{"formula": "hydroxylated α-cristobalite SiO₂(101) (single silanols, 4.9 OH/nm²)", "case": "O atom (in C4H11O3Si; bonded to H and Si; accepting an H bond from O) of the adsorbed product of the step O-Si(OEt)3* + H2O → O-Si(OH)(OEt)2* + EtOH (earlier: Si(OEt)4 binds at O-H and loses OEt as EtOH), coverage 0.61 per nm²", "xc": "HSE06 ΔSCF on r2SCAN+rVV10 geometries", "remark": "its lab check passed, but had no case like this; the product may have lower forms", "EB(O 1s) (adsorbate-free surface E_vac = 0, calibrated to one experimental line) [eV]": 538.83, "binding energy offset of the oxygen 1s photoemission peak from the substrate's own peak [eV]": 0.88}